## SnGe (space group F-43m)
PET-OMat-S (machine-learned potential) results
modulus of rigidity (Hill average): 27.00 GPa
Hill-averaged Young's modulus: 67.05 GPa
elastic modulus C11: 67.44 GPa
elastic modulus C12: 31.22 GPa
elastic modulus C44: 35.28 GPa
ν (Hill average): 0.242

## cubic Cr₃Sn intermetallic (space group Pm3̄n, cubic)
r2SCAN results
remark: doubtful
modulus of rigidity (Hill average): 92.29 GPa
Hill-averaged Young's modulus: 242.5 GPa
elastic modulus C11: 345.0 GPa
elastic modulus C12: 153.5 GPa
ν (Hill average): 0.314
polycrystalline longitudinal elastic wave velocity vl: 6.330 km s⁻¹

## orthorhombic Al₂STe₂ (space group Imm2, orthorhombic)
PET-MAD-S 1.6+D3(BJ) (machine-learned potential) results
modulus of rigidity (Hill average): 19.39 GPa
Hill-averaged Young's modulus: 47.39 GPa
ν (Hill average): 0.222
polycrystalline longitudinal elastic wave velocity vl: 3.693 km s⁻¹
polycrystalline transverse sound velocity: 2.208 km s⁻¹
θD^el: 238.2 K

## MnFe2Al3 (space group P4/mmm)
SevenNet-l3i5 (machine-learned potential) results
modulus of rigidity (Hill average): 92.72 GPa
Hill-averaged Young's modulus: 227.8 GPa
elastic modulus C11: 243.8 GPa
elastic modulus C12: 110.1 GPa
elastic modulus C13: 98.10 GPa
elastic modulus C33: 177.9 GPa

## tetragonal zirconium iridium silicide (ZrIr₂Si₂) (space group I4/mmm, tetragonal)
SevenNet-l3i5 (machine-learned potential) results
modulus of rigidity (Hill average): 68.98 GPa
Hill-averaged Young's modulus: 187.5 GPa
elastic modulus C11: 305.5 GPa
elastic modulus C12: 190.4 GPa
elastic modulus C13: 158.2 GPa
elastic modulus C33: 375.5 GPa

## Ta5WCo4 (space group P4/mmm)
EAM (force field) results
modulus of rigidity (Hill average): 45.34 GPa
Hill-averaged Young's modulus: 125.1 GPa
elastic modulus C11: 187.8 GPa
elastic modulus C12: 170.6 GPa
elastic modulus C13: 156.0 GPa
elastic modulus C33: 219.9 GPa

## rhombohedral calcium hafnium chloride (CaHfCl₆) (space group R3̄, rhombohedral)
PBEsol results
modulus of rigidity (Hill average): 11.61 GPa
Hill-averaged Young's modulus: 27.92 GPa
elastic modulus C11: 28.26 GPa
elastic modulus C12: 2.68 GPa
elastic modulus C13: 12.12 GPa

## monoclinic strontium calcium magnesium sulfide (SrCa₄MgS₆) (space group C2/m, monoclinic)
SevenNet-0+D3(BJ) (machine-learned potential) results
modulus of rigidity (Hill average): 31.78 GPa
Hill-averaged Young's modulus: 81.91 GPa
ν (Hill average): 0.289
polycrystalline longitudinal elastic wave velocity vl: 6.091 km s⁻¹
polycrystalline transverse sound velocity: 3.319 km s⁻¹
θD^el: 391.7 K

## orthorhombic Ta₂Ir₅Co intermetallic (space group Amm2, orthorhombic)
PET-OMat-S (machine-learned potential) results
modulus of rigidity (Hill average): 147.5 GPa
Hill-averaged Young's modulus: 379.7 GPa
ν (Hill average): 0.287
polycrystalline longitudinal elastic wave velocity vl: 5.035 km s⁻¹
polycrystalline transverse sound velocity: 2.750 km s⁻¹
θD^el: 372.6 K

## RuAuP (space group F-43m)
PET-OMat-S (machine-learned potential) results
modulus of rigidity (Hill average): 38.21 GPa
Hill-averaged Young's modulus: 106.8 GPa
elastic modulus C11: 258.4 GPa
elastic modulus C12: 131.0 GPa
elastic modulus C44: 26.78 GPa
ν (Hill average): 0.397

## rhombohedral RuCo₄NiAl₂ intermetallic (space group R3̄m, rhombohedral)
PET-OMat-S (machine-learned potential) results
modulus of rigidity (Hill average): 53.07 GPa
Hill-averaged Young's modulus: 145.3 GPa
elastic modulus C11: 324.5 GPa
elastic modulus C12: 132.7 GPa
elastic modulus C13: 96.28 GPa
elastic modulus C33: 367.6 GPa

## cubic beryllium iron germanide (Be₄FeGe) (space group F4̄3m, cubic)
r2SCAN results
modulus of rigidity (Hill average): 97.83 GPa
Hill-averaged Young's modulus: 243.5 GPa
elastic modulus C11: 362.1 GPa
elastic modulus C12: 57.37 GPa
elastic modulus C44: 72.16 GPa
ν (Hill average): 0.245

## monoclinic InAl₂NSb₂ (space group Cm, monoclinic)
PET-OMat-S (machine-learned potential) results
modulus of rigidity (Hill average): 19.97 GPa
Hill-averaged Young's modulus: 51.51 GPa
ν (Hill average): 0.289
polycrystalline longitudinal elastic wave velocity vl: 3.676 km s⁻¹
polycrystalline transverse sound velocity: 2.002 km s⁻¹
θD^el: 231.5 K

## orthorhombic Sc₄SbS₂ (space group Cmcm, orthorhombic)
PET-OMAD-S (machine-learned potential) results
modulus of rigidity (Hill average): 43.00 GPa
Hill-averaged Young's modulus: 110.9 GPa
ν (Hill average): 0.290
polycrystalline longitudinal elastic wave velocity vl: 5.744 km s⁻¹
polycrystalline transverse sound velocity: 3.124 km s⁻¹
θD^el: 384.2 K

## orthorhombic TaRh₅ intermetallic (space group Cmmm, orthorhombic)
MACE-MPA-0 (machine-learned potential) results
modulus of rigidity (Hill average): 133.8 GPa
Hill-averaged Young's modulus: 344.8 GPa
ν (Hill average): 0.289
polycrystalline longitudinal elastic wave velocity vl: 5.856 km s⁻¹
polycrystalline transverse sound velocity: 3.191 km s⁻¹
θD^el: 433.1 K

## AgCNSe (space group Pnnm)
MACE-MPA-0 (machine-learned potential) results
modulus of rigidity (Hill average): 6.87 GPa
Hill-averaged Young's modulus: 18.76 GPa
ν (Hill average): 0.364
polycrystalline longitudinal elastic wave velocity vl: 2.936 km s⁻¹
polycrystalline transverse sound velocity: 1.357 km s⁻¹
θD^el: 158.5 K

## orthorhombic TiTaCr intermetallic (space group Imma, orthorhombic)
MACE-MPA-0 (machine-learned potential) results
modulus of rigidity (Hill average): 52.23 GPa
Hill-averaged Young's modulus: 141.9 GPa
ν (Hill average): 0.359
polycrystalline longitudinal elastic wave velocity vl: 4.839 km s⁻¹
polycrystalline transverse sound velocity: 2.272 km s⁻¹
θD^el: 306.3 K

## trigonal GaB₃N₃As (space group P3m1, trigonal)
GFN1-xTB (tight binding) results
modulus of rigidity (Hill average): 100.9 GPa
Hill-averaged Young's modulus: 256.1 GPa
elastic modulus C11: 303.6 GPa
elastic modulus C12: 130.0 GPa
elastic modulus C13: 95.66 GPa
elastic modulus C33: 420.0 GPa

## hexagonal molybdenum nickel gallium carbide (Mo₄NiGaC₂) (space group P6̄m2, hexagonal)
SevenNet-0 (machine-learned potential) results
modulus of rigidity (Hill average): 52.78 GPa
Hill-averaged Young's modulus: 146.4 GPa
elastic modulus C11: 268.6 GPa
elastic modulus C12: 155.6 GPa
elastic modulus C13: 198.1 GPa
elastic modulus C33: 339.0 GPa

## trigonal Ta₂MoSi₂C₅ (space group P3m1, trigonal), P3m1 order with 36% unlike pairs
PET-OMAD-S (machine-learned potential) results
modulus of rigidity (Hill average): 73.08 GPa
Hill-averaged Young's modulus: 196.5 GPa
elastic modulus C11: 334.5 GPa
elastic modulus C12: 124.4 GPa
elastic modulus C13: 154.0 GPa
elastic modulus C33: 373.1 GPa

## cubic ordered GaAs₀.₇₅Sb₀.₂₅ (space group P4̄3m, cubic)
PBEsol results
modulus of rigidity (Hill average): 37.70 GPa
Hill-averaged Young's modulus: 94.33 GPa
elastic modulus C11: 99.28 GPa
elastic modulus C12: 45.14 GPa
elastic modulus C44: 47.06 GPa
ν (Hill average): 0.251

## trigonal B₄P₂AsSb (space group P3m1, trigonal)
optPBE-vdW results
modulus of rigidity (Hill average): 119.8 GPa
Hill-averaged Young's modulus: 273.9 GPa
elastic modulus C11: 300.8 GPa
elastic modulus C12: 48.59 GPa
elastic modulus C13: 23.88 GPa

## tetragonal Co₂Rh₅Pt intermetallic (space group I4/mmm, tetragonal)
PET-OMat-S (machine-learned potential) results
modulus of rigidity (Hill average): 121.7 GPa
Hill-averaged Young's modulus: 303.4 GPa
elastic modulus C11: 379.0 GPa
elastic modulus C12: 66.81 GPa
elastic modulus C13: 148.3 GPa
elastic modulus C33: 312.9 GPa

## Pt2NiCu3 (space group C2/m)
EAM (force field) results
modulus of rigidity (Hill average): 53.57 GPa
Hill-averaged Young's modulus: 145.9 GPa
ν (Hill average): 0.362
polycrystalline longitudinal elastic wave velocity vl: 4.111 km s⁻¹
polycrystalline transverse sound velocity: 1.911 km s⁻¹
θD^el: 279.4 K